Computed values

HSE06+D3(BJ)//r²SCAN+rVV10 gives a 2-atom Sb cluster on α-cristobalite SiO2(101) with 2.4 OSiMe3 and 2.4 OH per nm² (lowest form found, unreacted with the surface) (remark: the same calculation in r2SCAN+rVV10 missed its lab check; may include a change of the surface itself; an atom lies within the surface) a binding energy per atom against free atoms (positive if bound) of 1.67 eV.